First-principles data

Compound, Space group, Method, Result
tetragonal NaLiSO₄, "I-4, no. 82", MACE-MPA-0 (machine-learned potential), c44 14.49 GPa; polycrystalline Poisson's ratio ν (Hill average) 0.337; polycrystalline P-wave velocity 5.117 km s⁻¹; v_t (polycrystal) 2.537 km s⁻¹; Debye temperature (elastic) 350.4 K
BeZn4S4Se, R3m, PET-OMAD-S+D3(BJ) (machine-learned potential), c44 29.22 GPa; polycrystalline Poisson's ratio ν (Hill average) 0.313; polycrystalline P-wave velocity 5.420 km s⁻¹; v_t (polycrystal) 2.827 km s⁻¹; Debye temperature (elastic) 357.4 K
MgTaRh2, P4/mmm, PET-OMAD-S (machine-learned potential), c44 89.15 GPa; polycrystalline Poisson's ratio ν (Hill average) 0.299; polycrystalline P-wave velocity 4.433 km s⁻¹; v_t (polycrystal) 2.373 km s⁻¹; Debye temperature (elastic) 318.1 K
rhombohedral Zn₂RhBa, "R-3m, no. 166", MACE-MPA-0 (machine-learned potential), c44 11.94 GPa; polycrystalline Poisson's ratio ν (Hill average) 0.338; polycrystalline P-wave velocity 3.343 km s⁻¹; v_t (polycrystal) 1.654 km s⁻¹; Debye temperature (elastic) 191.1 K
tetragonal Pd₂ZrLa, "P4/mmm, no. 123", MACE-MPA-0 (machine-learned potential), c44 20.16 GPa; polycrystalline Poisson's ratio ν (Hill average) 0.365; polycrystalline P-wave velocity 3.516 km s⁻¹; v_t (polycrystal) 1.619 km s⁻¹; Debye temperature (elastic) 194.5 K
rhombohedral ordered Mg₀.₇₅Cd₀.₂₅Ge₂, "R-3m, no. 166", MACE-MPA-0 (machine-learned potential), c44 13.40 GPa; highest Γ-point phonon frequency of the simulation cell 213.8 cm-1; MgGe₂–CdGe₂ mixing energy (R-3m endmembers as reference) 5.443 meV atom⁻¹; polycrystalline Poisson's ratio ν (Hill average) 0.353; polycrystalline P-wave velocity 3.831 km s⁻¹; v_t (polycrystal) 1.827 km s⁻¹
trigonal Ga₅InSb₆, "P3m1, no. 156", GGA-PBEsol, c44 22.01 GPa; polycrystalline Poisson's ratio ν (Hill average) 0.264; H_V (empirical estimate) 4.182 GPa; polycrystalline P-wave velocity 3.929 km s⁻¹; v_t (polycrystal) 2.225 km s⁻¹; Debye temperature (elastic) 238.3 K
tetragonal Ti₂Hf₂CN₃, "P4mm, no. 99", PET-OMat-S (machine-learned potential), c44 134.3 GPa; polycrystalline Poisson's ratio ν (Hill average) 0.237; polycrystalline P-wave velocity 6.907 km s⁻¹; v_t (polycrystal) 4.054 km s⁻¹; Debye temperature (elastic) 602.3 K